First-principles data

| crystal | space group | case | method | remark | result | measured |
|---|---|---|---|---|---|---|
| La<sub>3</sub>Rh<sub>3</sub>Sb<sub>4</sub> | I-43d | (111) surface plane | r²SCAN | - | surface energy 0.92 J m-2 | - |
| Fe2O(SO4)2·6H2O | P-1 | - | r2SCAN+U | - | highest magnetic moment on any atom 3.70 Bohr magnetons; net magnetization 0.00 T; energy of the lowest non-ferromagnetic order relative to the ferromagnetic state -195 meV per magnetic atom | - |
| In2GeSe5 | P21/c | - | r2SCAN+rVV10 | - | formation energy per atom -0.48 eV per atom | - |
| W<sub>3</sub>Ru<sub>3</sub>Cd | Cm | - | r²SCAN | - | formation energy per atom 0.05 eV per atom | - |
| LaNi<sub>3</sub>Tc<sub>4</sub>O<sub>12</sub> | Im-3 | - | r²SCAN | - | ρ 6.89 g/cm³; E<sub>compound</sub> − E<sub>competing</sub> phases 66 meV atom⁻¹; cohesive energy of the solid 5.57 eV per atom; DOS at the Fermi level 0.62 per eV per atom | - |
| MnFe<sub>2</sub>B | Pnma | (110) surface plane | GGA-PBEsol | - | surface energy 3.17 J m-2 | - |
| CsSb | P2<sub>1</sub>/c | (100) surface plane | r2SCAN+rVV10 | - | valence band maximum below the vacuum level 2.25 eV | - |
| KSrBe<sub>2</sub>(BO<sub>3</sub>)<sub>2</sub>F | P6<sub>3</sub>/m | - | r²SCAN | - | elastic shear modulus 46 GPa; elastic modulus (E) 121 GPa | - |
| Cs<sub>3</sub>Na<sub>2</sub>Mn<sub>2</sub>F<sub>9</sub> | I4/mmm | - | r2SCAN+U | - | elastic shear modulus 22 GPa; elastic modulus (E) 58 GPa | - |
| Sr<sub>2</sub>ScOsO<sub>6</sub> | Fm-3m | - | r²SCAN | - | ρ 6.55 g/cm³; cohesive energy of the solid 6.06 eV per atom | - |
| Ca2RuIn | Pnma | - | the learned potential PET-MAD, at its own relaxed structure and not DFT's | - | volume after relaxation with a machine learning potential 25.71 Å³/atom; ML-potential energy of formation for structures optimised with the same potential -0.123 eV per atom; energy relative to competing phases from a machine-learning potential at its own optimized geometries 235 meV atom⁻¹ | - |
| VSb3S6 | P21/m | - | r2SCAN+rVV10 | - | atomic volume 24.1 Å³/atom | - |
| Li<sub>2</sub>MnS<sub>2</sub> | I4/mmm | - | r2SCAN+rVV10 | - | atomic volume 25.2 Å³/atom | - |
| GeIr<sub>2</sub>O<sub>5</sub> | Pm | - | r²SCAN | - | formation energy per atom -1.12 eV per atom | - |
| NdFe10Si2 | Immm | - | r²SCAN | - | elastic shear modulus 77 GPa; elastic modulus (E) 195 GPa | - |
| Zn2Al2PN5 | Pmmn | - | r2SCAN+rVV10 | - | atomic volume 10.2 Å³/atom | - |
| Na<sub>2</sub>VCoH<sub>6</sub> | Fm-3m | - | r2SCAN+rVV10 | - | magnetization M 0.40 μB per atom | - |
| Ge<sub>3</sub>As<sub>2</sub>Te<sub>6</sub> | R-3m | - | vdW-DF3-opt2 | - | ρ 6.29 g/cm³; E<sub>compound</sub> − E<sub>competing</sub> phases 8 meV atom⁻¹ | density 6.29 g/cm³ (trigonal, X-ray density) |
| BeAl<sub>2</sub>Ge<sub>2</sub>As<sub>4</sub> | C2 | - | r2SCAN+rVV10 | - | E<sub>compound</sub> − E<sub>competing</sub> phases 15 meV atom⁻¹; cohesive energy of the solid 3.89 eV per atom | - |
| FeRuSi<sub>2</sub> | P2<sub>1</sub> | - | r²SCAN | - | highest magnetic moment on any atom 2.03 Bohr magnetons; net magnetization 0.00 T; absolute spin polarisation at the Fermi level 0.00 %; energy of the lowest non-ferromagnetic order relative to the ferromagnetic state -7 meV per magnetic atom | - |
| Sr<sub>12</sub>Ni<sub>4</sub>O<sub>19</sub> | Pmmm | - | r²SCAN | - | highest magnetic moment on any atom 0.63 Bohr magnetons; net magnetization 0.00 T; absolute spin polarisation at the Fermi level 81 % | - |
| Fe<sub>5</sub>OsAl<sub>2</sub> | P4<sub>2</sub>/mcm | - | r²SCAN | - | atomic volume 12.5 Å³/atom | - |
| MgZn2Be2Te5 | P21 | - | r2SCAN+rVV10 | - | ρ 5.06 g/cm³; E<sub>compound</sub> − E<sub>competing</sub> phases 26 meV atom⁻¹; cohesive energy of the solid 3.13 eV per atom | - |
| NiAu<sub>2</sub>ZrO<sub>4</sub> | Pm | - | r2SCAN+U | the magnetic order is undecided | magnetization M 0.19 μB per atom | - |